Simulation summary

RPBE gives an isolated Ir adatom on Ru(10-10) (remark: the same calculation in r2SCAN+rVV10 missed its lab check on metal adatoms; the program warned about an electronic state; the slab's magnetism may be an artefact) an E_b of the adatom relative to the free atom (negative = bound) of -5.998 eV.
DFT-PBEsol gives a single W adatom on a 1-ML pseudomorphic Zn overlayer on Cu(100) (remark: the same calculation in r2SCAN+rVV10 missed its lab check on metal adatoms; the adatom is metastable, as it's lower once it enters or rearranges the surface; functionals disagree on its spin; the added element's arrangement is assumed) an E_b of the adatom relative to the free atom (negative = bound) of -3.657 eV.
RPBE gives a single adatom of Ru on Mo(110) with one quarter of its top-layer sites taken by In (remark: the same calculation in r2SCAN+rVV10 missed its lab check on metal adatoms; the added element's arrangement is assumed) an E_b of the adatom relative to the free atom (negative = bound) of -5.332 eV.